According to r2SCAN, K2CoO3 (C2/m) has an E$_{f}$ of -1.47 eV per atom.
According to PBEsol, V2IrB (Cmcm) has a volume of 11.3 Å^3/atom.
According to r2SCAN, CdFe$_{2}$Te$_{4}$ (Pc) has a density ρ of 5.48 g/cm^3, an energy relative to the most stable decomposition products of 89 meV/atom and an atomisation energy per atom of 2.93 eV per atom.
At the r²SCAN+rVV10 level, YC (Pna2$_{1}$) shows a volume of 16.9 Å^3/atom.
According to r2SCAN, Er$_{2}$Al$_{3}$N$_{5}$ (P2/m) (remark: 4f moments left out) has a magnetic moment per atom of 0.00 μB per atom.
According to r2SCAN, CsBH4 (F-43m) has a volume of 16.5 Å^3/atom.
At the HSE06 level, Mn$_{6}$TeO$_{12}$ (R$\bar{3}$) shows a computed energy band gap of 2.06 eV.
At the diffusion Monte Carlo on cohesion (with LDA's fixed nodes) level, SbSeI (Pnma) shows a DMC atomization energy per atom of 2.52 eV per atom.